compound & space group & theory & magnetic moment [μB per atom] \\
\hline
Sc5S6 & C2/m & r2SCAN+rVV10 & 0.0 \\